First-principles data

Compound & Space group & Functional & Result & measured \\
\hline
U$_2$LiRbSe$_5$ & I4/mcm, tetragonal & DFT-HSE06 & computed direct gap E$_g$^dir 1.14 eV & - \\
BeNa$_2$SiS$_4$ & I$\bar{4}$, tetragonal & DFT-r2SCAN & occupation n_3p per Si atom 2.2; occupation n_3p per S atom 4.8; barycentre of the filled part of the S 3p band referenced to the valence band edge E$_v$ -1.81 eV & - \\
Ce(HCO2)3 & R3m & DFT-HSE06 & computed direct gap E$_g$^dir 4.40 eV & - \\
UH2Te & Pmmn & r2SCAN shifted to the HSE06 gap & refractive index n (λ → ∞) 3.66; optical dielectric constant 13.4; real refractive index (589 nm) 3.69; long-wavelength Δn 0.397; birefringence Δn at 589 nm 0.437; energy at which direct absorption first reaches 1 per micrometre 1.22 eV & - \\
In$_2$PbBr$_4$ & C2/m, monoclinic & r2SCAN+rVV10 & ΔE$_{hull}$ 41 meV/atom; E$_{coh}$ per atom 2.89 eV per atom; ρ$_{calc}$ 5.47 g/cm^3; formation energy with SOC -0.795 eV per atom & - \\
CaPd2GaSi & P4/nmm & DFT-r2SCAN & mean atoms-in-molecules (AIM) charge on Ca 1.44 e; mean atoms-in-molecules (AIM) charge on Pd -0.99 e; mean atoms-in-molecules (AIM) charge on Ga 0.20 e; mean atoms-in-molecules (AIM) charge on Si 0.35 e & - \\
PdCoY$_3$ & P2$_1$/m, monoclinic & DFT-r2SCAN & max. atomic-sphere spin moment m$_s$ 1.43 μB & - \\
Rh$_2$YGe & P6$_3$/mmc, hexagonal & DFT-r2SCAN & g(E$_F$) 0.31 per eV per atom & - \\
GeNb$_2$Se$_6$ & C2/m, monoclinic & r2SCAN+rVV10 & g(E$_F$) 0.37 per eV per atom & - \\
Ga$_6$Nb$_{10}$N & P$\bar{3}$1m, trigonal & DFT-r2SCAN & unscreened intraband plasma energy 2.87 eV; smallest principal value of unscreened ħω_p 1.91 eV; lowest plasmon excitation energy 19.35 eV; total solar absorptance of an opaque surface 43 %; luminous transmittance T$_{lum}$ for a 10 nm thin film 19 %; spectral width of the hyperbolic regime 0.00 eV & - \\
TlLiS$_2$ & I$\bar{4}$2d, tetragonal & DFT-r2SCAN & mean atoms-in-molecules (AIM) charge on Li 0.88 e; mean atoms-in-molecules (AIM) charge on Tl 0.96 e; mean atoms-in-molecules (AIM) charge on S -0.92 e & - \\
SrRbPS$_4$ & P2$_1$/m, monoclinic & DFT-HSE06 & computed direct gap E$_g$^dir 3.68 eV; computed E$_g$^SOC 3.68 eV & - \\
ScZr2Al & Cmcm & DFT-r2SCAN & reflectance (λ = 450 nm) 53 %; reflectance (λ = 550 nm) 55 %; reflectance (λ = 633 nm) 55 %; reflectance (λ = 650 nm) 55 % & - \\
Zn$_2$Co$_3$ & R$\bar{3}$m, rhombohedral & DFT-r2SCAN & maximum ρλ over the transport axes 12.4 ×10⁻¹⁶ Ω m²; transport spin polarization P$_t$ 26 % & - \\
Al$_3$Tm & Pm$\bar{3}$m, cubic & DFT-r2SCAN & mean atoms-in-molecules (AIM) charge on Tm 1.13 e; mean atoms-in-molecules (AIM) charge on Al -0.38 e & - \\
Au$_6$Pd$_2$V & C2/m, monoclinic & DFT-r2SCAN & average Bader volume per V atom 10.5 Å³; average Bader volume per Pd atom 15.9 Å³; average Bader volume per Au atom 17.9 Å³ & - \\
yavapaiite-type BaGeP$_2$O$_8$ & - & GW (G0W0 from r2SCAN) & computed energy band gap 7.99 eV & - \\
Lu(HSeO$_3$)(SeO$_3$)·2H$_2$O & P2$_1$2$_1$2$_1$, orthorhombic & r2SCAN+rVV10 shifted to the HSE06 gap & n (E ∥ a, λ = 589 nm) 1.80; refractive index for 589 nm light polarised parallel to the b-axis 1.78; RI at 589 nm (along c) 1.76 & - \\
InPt$_2$Mg$_8$ & C2/m, monoclinic & DFT-r2SCAN & spectral width of the hyperbolic regime 0.00 eV; average interband ε₂ between 800 and 2500 nm 56 & - \\
Ti$_4$Ge$_2$CO & P$\bar{3}$m1, trigonal & DFT-r2SCAN & spectral width of the hyperbolic regime 0.00 eV; average interband ε₂ between 800 and 2500 nm 43 & - \\
CePS$_4$ & I4$_1$/acd, tetragonal & DFT-r2SCAN & cell volume per atom 24.7 Å³ per atom & - \\
TaGeSi & P4/nmm, tetragonal & DFT-r2SCAN & maximum ρλ over the transport axes 26.2 ×10⁻¹⁶ Ω m² & - \\
URb$_2$F$_6$ & Cmcm, orthorhombic & r2SCAN+U & average Bader volume per Rb atom 25.0 Å³; average Bader volume per U atom 15.7 Å³; average Bader volume per F atom 15.6 Å³ & - \\
ZnMg$_{11}$Ba & C2/m, monoclinic & DFT-r2SCAN & plasma frequency ω$_p$ 4.07 eV; RMS Fermi velocity 6.49 ×10⁵ m/s; figure of merit ρ$_{0λ}$ 21.0 ×10⁻¹⁶ Ω m²; lowest free-carrier plasma energy 3.50 eV; largest principal plasma frequency 4.89 eV; ρλ along the most favorable axis 15.4 ×10⁻¹⁶ Ω m² & - \\
MnCdMgF$_6$ & P$\bar{3}$1c, trigonal & r2SCAN+U shifted to the HSE06 gap & refractive index n (λ → ∞) 1.49; optical dielectric constant 2.22; real refractive index (589 nm) 1.50; long-wavelength Δn 0.025; birefringence Δn at 589 nm 0.026; Abbe number 71 & - \\
BaGeF$_6$ & R$\bar{3}$, rhombohedral & DFT-r2SCAN & electron mass m* in the basal (ab) plane 0.61 mₑ; conduction-band effective mass along c 0.67 mₑ & - \\
Al$_4$ZnAg$_3$ & Pmn2$_1$, orthorhombic & DFT-r2SCAN & computed energy band gap 0.00 eV & - \\
TaNi9Si2 & P4/mmm & DFT-r2SCAN & L* (CIELAB colour) 82; CIE 1976 a* coordinate 1; b* 4; CIE 1976 a,b chroma 5 & - \\
MgLi$_4$N$_3$H$_3$ & Imm2, orthorhombic & DFT-r2SCAN & electron effective mass for density of states calculations 0.46 mₑ; CB effective density of states at 300 K 7.9e+18 cm⁻³; energy offset of the second conduction band from the first 1.56 eV; m$_h$ 1.0 mₑ; m$_h$* (DOS) 1.7 mₑ; N$_v$ at 300 K 5.5e+19 cm⁻³ & - \\
Sc$_3$As$_2$Te & I4/mmm, tetragonal & DFT-r2SCAN & principal component of the electric field gradient at the arsenic site -2.80 ×10²¹ V/m²; As quadrupolar asymmetry parameter η$_Q$ 0.00; absolute value of eQV_zz/h at the arsenic nucleus 21.1 MHz; highest-frequency As NQR line 10.5 MHz; principal component of the electric field gradient at the tellurium site 2.25 ×10²¹ V/m²; Te quadrupolar asymmetry parameter η$_Q$ 0.00 & - \\
perovskite CoNaF$_3$ & - & r2SCAN+U shifted to the HSE06 gap & refractive index n (λ → ∞) 1.47; optical dielectric constant 2.15; real refractive index (589 nm) 1.48; long-wavelength Δn 0.004; birefringence Δn at 589 nm 0.004; Abbe number 70 & refractive index = 1.455 (at 589 nm) \\
K2BiInS4 & P2/m & r2SCAN+rVV10 & computed smallest same-k valence-to-conduction gap with SOC 2.02 eV & - \\